Simulation summary

crystal & symmetry & system & theory & result \\
\hline
rutile IrO$_2$(001) surface & - & 4.8 Å thick film & PBE & average nearest-neighbour interatomic distance 1.913 Å; height difference between the highest and lowest nuclei in the film 3.106 Å; shortest nearest-neighbor distance 1.885 Å \\
ZrAs$_2$(001) surface & Pnma, #62 & 4.5 Å thick film & PBEsol & average nearest-neighbour interatomic distance 2.622 Å; height difference between the highest and lowest nuclei in the film 3.418 Å; shortest nearest-neighbor distance 2.616 Å \\
Ru$_2$CoAl$_3$(100) surface & Cmmm, #65 & 6.2 Å thick film & PBEsol & average nearest-neighbour interatomic distance 2.506 Å; height difference between the highest and lowest nuclei in the film 4.186 Å; shortest nearest-neighbor distance 2.444 Å \\
NiAl3 & R-3m & (11-20) surface, 5.7 Å film & PBE & average nearest-neighbour interatomic distance 2.479 Å; height difference between the highest and lowest nuclei in the film 4.354 Å; shortest nearest-neighbor distance 2.339 Å \\
WC-type MoP(11-20) surface & - & 4.8 Å thick film & PBEsol & average nearest-neighbour interatomic distance 2.396 Å; height difference between the highest and lowest nuclei in the film 3.679 Å; shortest nearest-neighbor distance 2.335 Å \\
TiPBr & P3m1 & sheet, 5 layers & r2SCAN+D3(BJ) & average nearest-neighbour interatomic distance 2.491 Å; thickness excluding van der Waals radii 27.38 Å; average layer-to-layer distance 6.091 Å \\
Rb$_2$ClBr(110) surface & P4/mmm, #123 & 8.7 Å thick film & PBE & average nearest-neighbour interatomic distance 3.461 Å; height difference between the highest and lowest nuclei in the film 6.011 Å; shortest nearest-neighbor distance 3.393 Å \\
GeSc$_2$Te$_4$(100) surface & I-4m2, #119 & 11.7 Å thick film & PBEsol & average nearest-neighbour interatomic distance 2.779 Å; height difference between the highest and lowest nuclei in the film 9.530 Å; shortest nearest-neighbor distance 2.729 Å \\
Sn$_2$SSe$_3$ & Pm, #6 & 2D sheet, 2-layer-thick film & PBE+D3(BJ) & average nearest-neighbour interatomic distance 2.665 Å; thickness excluding van der Waals radii 9.205 Å; average layer-to-layer distance 5.982 Å \\
HgCdSTe & P3m1 & (11-20) surface, 6.5 Å film & PBEsol & average nearest-neighbour interatomic distance 2.562 Å; height difference between the highest and lowest nuclei in the film 5.044 Å; shortest nearest-neighbor distance 2.458 Å \\
rutile CoF$_2$(001) surface & - & 6.4 Å thick film & PBEsol & average nearest-neighbour interatomic distance 1.919 Å; height difference between the highest and lowest nuclei in the film 4.791 Å; shortest nearest-neighbor distance 1.870 Å \\
inverse Heusler Mn$_2$RuSi(110) surface & - & 4.1 Å thick film & PBE & average nearest-neighbour interatomic distance 2.494 Å; height difference between the highest and lowest nuclei in the film 3.191 Å; shortest nearest-neighbor distance 2.449 Å \\